DFT results

Al6GaP4As3 [R3m], +1.6% biaxial strain in the (0001) plane | GFN1-xTB (tight binding) | volume: 22.2 Å³ per atom